Computed values

monolayer HfSSe stacked on monolayer WSSe by r²SCAN+rVV10 with HSE06 band edges -> conduction band offset (HfSSe relative to WSSe) -1.437 eV
Fm-3m Cs2PbCl6(111) on R-3m Bi2Se3(0001) by r²SCAN+rVV10 -> separation work 0.21 J/m2, shortest interatomic distance across the interface 3.55 Å, interface dipole potential step ΔV -0.19 eV
Ga- or In-site Cd at the In0.5Ga0.5As-on-InP(001) interface, 1.43×10¹⁴/cm² by r2SCAN -> E(In site, bulk InP) − E(main interface site) 0.22 eV, dopant energy when replacing indium in the seventh atomic layer on the InP side, referenced to the principal interface site 0.21 eV, ΔE vs. main interface site (In site, 3rd atomic layer of InP) 0.12 eV, site energy w.r.t. the main interface site (substituting for In, 1st InP atomic layer) 0.03 eV, dopant energy on the In lattice site in the second In0.5Ga0.5As atomic layer from the interface, relative to the primary interface site 0.05 eV, dopant energy on the Ga lattice site in the second In0.5Ga0.5As atomic layer from the interface, relative to the primary interface site 0.00 eV
Fm-3m ScSb(100) on Fm-3m NiSi2(110) by r²SCAN+rVV10 -> separation work 1.23 J/m2, shortest interatomic distance across the interface 2.58 Å, contact potential difference Φ(ScSb) − Φ(NiSi2) -0.43 eV
PtCoO2–AlGaN2(000-1) interface by r2SCAN -> interface energy -2.25 J/m2
Ca2Nb2O7/4H-SiC interface by r²SCAN with hybrid band edges (remark: a learned potential made the glass) -> valence band offset (4H-SiC relative to Ca2Nb2O7) 3.163 eV
Fd-3m MgAl2O4(100) on Fm-3m Al(100) by r²SCAN+rVV10 (remark: this method missed its lab check) -> normal component of the film's electronic dielectric tensor 2.94
cubic Cr(110)/cubic CoAl(110) interface by r²SCAN+rVV10 -> separation work 5.85 J/m2, shortest interatomic distance across the interface 2.52 Å, contact potential difference Φ(Cr) − Φ(CoAl) 0.13 eV
I4/mmm Sr3Ti2O7(001) on Fm-3m BaTe(100) by r²SCAN+rVV10 -> separation work 0.45 J/m2, shortest interatomic distance across the interface 2.68 Å, interface dipole potential step ΔV -0.95 eV
C2/c NdNbO4(110) on P41212 SiO2(001) by r²SCAN+rVV10 -> shortest interatomic distance across the interface 1.61 Å
ScB2–diamond(110) interface by r2SCAN -> interface energy 4.33 J/m2
TiO2(101) [I4_1/amd]/rhombohedral KLuS2(0001) interface by r²SCAN+rVV10 -> separation work 0.48 J/m2, shortest interatomic distance across the interface 2.69 Å, interface dipole potential step ΔV 3.37 eV
Mo(110) in contact with TiO2-terminated SrTiO3(001) by r²SCAN+rVV10 -> interlayer distance at the interface 1.87 Å
orthorhombic Al4CO4(110)/hexagonal AlN(10-10) interface by r²SCAN+rVV10 -> separation work 1.64 J/m2, shortest interatomic distance across the interface 1.83 Å, interface dipole potential step ΔV 0.69 eV
cubic TiN(100)/cubic LaH2(111) interface by r²SCAN+rVV10 -> separation work 1.14 J/m2, shortest interatomic distance across the interface 1.95 Å, contact potential difference Φ(TiN) − Φ(LaH2) 0.27 eV
cubic GaSb(100)/tetragonal Cu2ZnSiTe4(001) interface by r²SCAN+rVV10 -> separation work 1.15 J/m2, shortest interatomic distance across the interface 2.50 Å, interface dipole potential step ΔV 0.47 eV